Task: estimate the HSE06 result for CuSr₂Ba (11-20) in #166 (film 10.9 angstroms in thickness).
Answer: calculated VBM–CBM gap 0.00 eV

Task: estimate the r²SCAN result for the (010) surface of TiW2NbO8 in Cmmm (10.3 Å film).
Answer: density of electronic states g(E) within roughly 0.2 eV on either side of the Fermi level 0.512 states/eV per atom